DFT results

* gas-phase oxidative addition of HF to Ni(CO)3 to form NiHF(CO)3: r2SCAN-D4//ωB97X-D3(BJ) (remark: the same calculation in ωB97M-V missed its lab check on activation energies) activation enthalpy at 298 K (from separated reactants, singlet path) 133.5 kJ/mol
* non-crystalline In-Zn oxide of metal composition In:Zn = 5:1, O atom (bonded to 3 In; 3.97 Å from the defect) at an O vacancy (charge +2; the missing O was bonded to 3 In and 1 Zn; nearest metals Zn at 1.3 Å, In at 2.3 Å, In at 2.4 Å, In at 2.9 Å and Zn at 3.2 Å): DFT-r2SCAN (remark: not checked against measurements; a learned potential made the glass; includes a lasting rearrangement of the glass; without the cell's charged background, about 0.2 eV higher per unit of positive charge; with the core hole its sign may differ) initial-state O 1s binding-energy shift (relative to its element's mean in the defect-free film) -0.17 eV, initial-state O 1s binding-energy shift (relative to the same atom without the defect) -0.33 eV
* layered hexagonal (held flat) AlN with Ca on 8.33% of the cation sites and Zr on 8.33% of the cation sites, clamped to the wurtzite phase's (0001) plane at -1% biaxial strain, one quasi-random Al40Ca4Zr4N48 cell: DFT-r2SCAN (remark: not checked against measurements) lattice constant a 3.179 Å, lattice constant c 4.660 Å
* gaseous BMe2(acac), name: (acetylacetonato)dimethylborane: PBE0-D3(BJ)//ωB97X-D3(BJ) (remark: not checked against measurements) vertical ionization energy 8.45 eV, adiabatic ionization energy 7.87 eV, vertical electron affinity 0.27 eV, adiabatic electron affinity 0.63 eV, anion vertical detachment energy 0.89 eV
* amorphous In-Ga oxide (In:Ga = 1:2), O atom (bonded to 2 In and 1 Ga; 2.55 Å from the defect) at an O vacancy holding two H (charge 0; as two H on metals; the missing O was bonded to 1 In and 2 Ga; nearest metals Ga at 2.0 Å, Ga at 2.2 Å, In at 2.3 Å, Ga at 2.8 Å and Ga at 3.5 Å): DFT-r2SCAN (remark: such values missed their lab check; a learned potential made the glass) quadrupole coupling C_Q of ¹⁷O 4.77 MHz, field-gradient asymmetry η 0.47
* reaction Ni(iPr-amd)* → Ni* + iPr-amd* on Al-terminated NiAl(100), iPr-amd: N,N'-diisopropylacetamidinate: harmonic transition-state theory on RPBE//rev-vdW-DF2 (remark: no saddle was found on the path) log10 of the forward rate constant in s⁻¹ (200 °C) 6.2, log10 of the forward rate constant in s⁻¹ (300 °C) 7.6, log10 of the forward rate constant in s⁻¹ (400 °C) 8.6, log10 of the backward rate constant in s⁻¹ (300 °C, per site at unit coverages) -0.7
* zincblende gallium arsenide, Ti_Ga center, charge -1, spin 1, about Td symmetry, nucleus: Ga with 4 As at 2.42 to 2.47 Å, 4.03 Å from the atom with the most spin, mean of 12 alike: r2SCAN on HSE06 geometries net spin on the atom (in its Voronoi cell) 0.013 electrons
* non-crystalline Ga-Zn oxide of metal composition Ga:Zn = 1:5, O atom (bonded to 4 Zn at 1.94 to 2.11 Å), defect-free, quenched sample 7: r2SCAN with semicore states (remark: such values missed their lab check; a learned potential made the glass; the sign means little, as η is near 1) quadrupole coupling C_Q of ¹⁷O 2.00 MHz